{"formula": "amorphous In-Zn-O with In:Zn = 1:2", "case": "Zn atom (bonded to 4 O; 3.88 Å from the defect) at an O vacancy (charge 0; the missing O was bonded to 4 Zn; nearest metals Zn at 1.4 Å, Zn at 1.6 Å, Zn at 1.7 Å, Zn at 2.3 Å and Zn at 3.1 Å)", "xc": "HSE06 on r2SCAN geometries", "remark": "such values missed their lab check; a learned potential made the glass", "⁶⁷Zn NQCC (C_Q) [MHz]": 34.2}
{"formula": "amorphous In-Ga-Zn oxide (In:Ga:Zn = 10:1:1)", "case": "Zn atom (bonded to 4 O at 1.94 to 2.03 Å), defect-free, quenched sample 5", "xc": "HSE06 on r2SCAN geometries", "remark": "such values missed their lab check; a learned potential made the glass", "⁶⁷Zn NQCC (C_Q) [MHz]": 19.8}
{"formula": "amorphous Ga-Zn oxide (Ga:Zn = 1:2)", "case": "Zn atom (bonded to 4 O; 3.00 Å from the defect) at an O vacancy holding two H (charge 0; as two H on metals; the missing O was bonded to 2 Ga and 1 Zn; nearest metals Zn at 1.7 Å, Ga at 2.3 Å, Ga at 2.3 Å, Zn at 3.4 Å and Ga at 3.4 Å)", "xc": "LAK on r2SCAN geometries", "remark": "such values missed their lab check; a learned potential made the glass", "⁶⁷Zn NQCC (C_Q) [MHz]": 16.9}
{"formula": "amorphous In-Ga-Zn-O (In:Ga:Zn = 1:3:6)", "case": "Zn atom (bonded to 4 O at 1.92 to 2.04 Å), defect-free, melt-quenched sample 5", "xc": "DFT-r2SCAN", "remark": "such values missed their lab check; a learned potential made the glass", "⁶⁷Zn NQCC (C_Q) [MHz]": 21.6, "electric field gradient asymmetry parameter": 0.56}
{"formula": "amorphous In-Zn-O with In:Zn = 1:5", "case": "Zn atom (bonded to 4 O; 2.93 Å from the defect) at interstitial H (charge -1; as a hydroxyl; nearest metals Zn at 2.4 Å, Zn at 2.6 Å, Zn at 2.7 Å, Zn at 2.9 Å and Zn at 3.0 Å)", "xc": "LAK on r2SCAN geometries", "remark": "such values missed their lab check; a learned potential made the glass; it may ionize in a larger cell; metals trap two of the electrons, and in HSE06 such forms are almost never as stable as charge +1", "⁶⁷Zn NQCC (C_Q) [MHz]": -26.6}
{"formula": "amorphous In-Ga-Zn-O (In:Ga:Zn = 1:1:4)", "case": "Zn atom (bonded to 4 O at 1.93 to 2.02 Å), defect-free, melt-quenched sample 6", "xc": "DFT-r2SCAN", "remark": "such values missed their lab check; a learned potential made the glass", "⁶⁷Zn NQCC (C_Q) [MHz]": 11.8, "electric field gradient asymmetry parameter": 0.77}
{"formula": "amorphous Ga-Zn-O with Ga:Zn = 1:5", "case": "Zn atom (bonded to 4 O; 3.81 Å from the defect) at an O vacancy with one H 2.1 Å away (charge -1; as H on metal; the missing O was bonded to 1 Ga and 2 Zn; the metals nearest to the vacant site are Ga at 1.4 Å, Zn at 1.7 Å, Zn at 1.7 Å, Zn at 2.9 Å and Ga at 3.2 Å)", "xc": "DFT-r2SCAN", "remark": "such values missed their lab check; a learned potential made the glass; metals trap two of the electrons, and in HSE06 such forms are almost never as stable as charge +1", "⁶⁷Zn NQCC (C_Q) [MHz]": 21.3, "electric field gradient asymmetry parameter": 0.87}
{"formula": "amorphous In-Ga-Zn-O (In:Ga:Zn = 2:1:2)", "case": "Zn atom (bonded to 4 O; 3.76 Å from the defect) at interstitial H (charge +1; as a hydroxyl; nearest metals Zn at 2.5 Å, Ga at 2.5 Å, Zn at 2.5 Å, In at 2.7 Å and In at 2.7 Å)", "xc": "DFT-r2SCAN", "remark": "such values missed their lab check; a learned potential made the glass; includes a lasting rearrangement of the glass", "⁶⁷Zn NQCC (C_Q) [MHz]": 12.5, "electric field gradient asymmetry parameter": 0.69}